DFT results

aqueous cleavage of the Si-H bond of Si-H at a corner of a ten-atom cage cut from silicon and capped with H, as on a (111) face (a cluster model of silicon) by OH⁻, associative pathway, 3 additional explicit waters, etchant concentration 1 mol/L
functional: ωB97M-V/C-PCM//B3LYP-D4
remark: this method missed its lab check
Gibbs energy of activation at 25 °C taken as the largest increase from the reactants or any preceding minimum: 90.7 kJ mol⁻¹
log10(k_Eyring/s⁻¹) per bond at 25 °C with 1 mol/L etchant: -3.1

the gas-phase dissociative electron attachment e⁻ + NiBr → Ni + Br⁻
functional: PBE0-D3(BJ)//ωB97X-D3(BJ)
remark: not checked against measurements
0 K thermochemical threshold energy: 0.05 eV